DFT-r2SCAN run on Zn2Al7 in P-31m finished: unscreened plasma frequency = 10.84 eV, rms band velocity at the Fermi level = 14.3 ×10⁵ m/s, interconnect figure of merit ρλ = 6.25 ×10⁻¹⁶ Ω m², plasma frequency along the direction where it is lowest = 10.74 eV, ħω_p (max) = 10.89 eV, electrical resistivity times electron mean free path (ρ·λ) for transport along the best axis = 6.20 ×10⁻¹⁶ Ω m²
DFT-r2SCAN run on Ti8CN3 in C2/m, monoclinic finished: unscreened plasma frequency = 3.23 eV, rms band velocity at the Fermi level = 2.89 ×10⁵ m/s, interconnect figure of merit ρλ = 14.5 ×10⁻¹⁶ Ω m², plasma frequency along the direction where it is lowest = 3.06 eV, ħω_p (max) = 3.34 eV, electrical resistivity times electron mean free path (ρ·λ) for transport along the best axis = 13.6 ×10⁻¹⁶ Ω m²
DFT-r2SCAN run on Al23Ni6Yb4 in C2/m, monoclinic finished: unscreened plasma frequency = 3.02 eV, rms band velocity at the Fermi level = 4.40 ×10⁵ m/s, interconnect figure of merit ρλ = 25.3 ×10⁻¹⁶ Ω m², plasma frequency along the direction where it is lowest = 1.75 eV, ħω_p (max) = 4.27 eV, electrical resistivity times electron mean free path (ρ·λ) for transport along the best axis = 13.5 ×10⁻¹⁶ Ω m²
DFT-r2SCAN run on Pd9Ti2Zr in P4/mmm, tetragonal finished: unscreened plasma frequency = 2.15 eV, rms band velocity at the Fermi level = 2.97 ×10⁵ m/s, interconnect figure of merit ρλ = 39.6 ×10⁻¹⁶ Ω m², plasma frequency along the direction where it is lowest = 1.68 eV, ħω_p (max) = 2.35 eV, electrical resistivity times electron mean free path (ρ·λ) for transport along the best axis = 35.4 ×10⁻¹⁶ Ω m²
DFT-r2SCAN run on Ti6C4P in Cmcm, orthorhombic finished: unscreened plasma frequency = 2.35 eV, rms band velocity at the Fermi level = 3.44 ×10⁵ m/s, interconnect figure of merit ρλ = 32.0 ×10⁻¹⁶ Ω m², plasma frequency along the direction where it is lowest = 1.43 eV, ħω_p (max) = 2.71 eV, electrical resistivity times electron mean free path (ρ·λ) for transport along the best axis = 22.8 ×10⁻¹⁶ Ω m²
DFT-r2SCAN run on In2Pd9La in P4/mmm, tetragonal finished: unscreened plasma frequency = 3.25 eV, rms band velocity at the Fermi level = 3.49 ×10⁵ m/s, interconnect figure of merit ρλ = 19.7 ×10⁻¹⁶ Ω m², plasma frequency along the direction where it is lowest = 2.47 eV, ħω_p (max) = 3.57 eV, electrical resistivity times electron mean free path (ρ·λ) for transport along the best axis = 17.9 ×10⁻¹⁶ Ω m²
DFT-r2SCAN run on Ga3FeSc2 in P63/mmc, hexagonal finished: unscreened plasma frequency = 2.00 eV, rms band velocity at the Fermi level = 2.07 ×10⁵ m/s, interconnect figure of merit ρλ = 27.8 ×10⁻¹⁶ Ω m², plasma frequency along the direction where it is lowest = 1.99 eV, ħω_p (max) = 2.00 eV, electrical resistivity times electron mean free path (ρ·λ) for transport along the best axis = 27.3 ×10⁻¹⁶ Ω m²
DFT-r2SCAN run on In2Pd8Ti in C2/m, monoclinic finished: unscreened plasma frequency = 3.31 eV, rms band velocity at the Fermi level = 3.66 ×10⁵ m/s, interconnect figure of merit ρλ = 18.1 ×10⁻¹⁶ Ω m², plasma frequency along the direction where it is lowest = 3.02 eV, ħω_p (max) = 3.46 eV, electrical resistivity times electron mean free path (ρ·λ) for transport along the best axis = 16.0 ×10⁻¹⁶ Ω m²
DFT-r2SCAN run on Mg2Pd4SnSb in R-3m finished: unscreened plasma frequency = 6.30 eV, rms band velocity at the Fermi level = 8.70 ×10⁵ m/s, interconnect figure of merit ρλ = 11.1 ×10⁻¹⁶ Ω m², plasma frequency along the direction where it is lowest = 6.15 eV, ħω_p (max) = 6.38 eV, electrical resistivity times electron mean free path (ρ·λ) for transport along the best axis = 10.8 ×10⁻¹⁶ Ω m²
DFT-r2SCAN run on Bi12O20As in I23, cubic finished: unscreened plasma frequency = 1.43 eV, rms band velocity at the Fermi level = 2.64 ×10⁵ m/s, interconnect figure of merit ρλ = 67.2 ×10⁻¹⁶ Ω m²
DFT-r2SCAN run on Y5CN4 in R-3m, rhombohedral finished: unscreened plasma frequency = 1.80 eV, rms band velocity at the Fermi level = 3.52 ×10⁵ m/s, interconnect figure of merit ρλ = 56.2 ×10⁻¹⁶ Ω m², plasma frequency along the direction where it is lowest = 0.40 eV, ħω_p (max) = 2.19 eV, electrical resistivity times electron mean free path (ρ·λ) for transport along the best axis = 38.2 ×10⁻¹⁶ Ω m²
DFT-r2SCAN run on Mg2Zr2GaAl in P-6m2 finished: unscreened plasma frequency = 2.30 eV, rms band velocity at the Fermi level = 3.67 ×10⁵ m/s, interconnect figure of merit ρλ = 37.2 ×10⁻¹⁶ Ω m², plasma frequency along the direction where it is lowest = 2.15 eV, ħω_p (max) = 2.56 eV, electrical resistivity times electron mean free path (ρ·λ) for transport along the best axis = 32.9 ×10⁻¹⁶ Ω m²